{"formula": "a-InGaZnO4 (cooling rate 270 K/ps)", "case": "Zn atom (bonded to 5 O at 1.88 to 2.24 Å), defect-free, quenched sample 1", "xc": "r²SCAN with semicore states", "remark": "such values missed their lab check; a learned potential made the glass", "⁶⁷Zn NMR quadrupolar coupling parameter C_Q [MHz]": -23.0}